DFT results

According to DFT (r2SCAN), Sr3LuScO6 (Cmcm, No. 63) has a volume of 15.7 Å³/atom.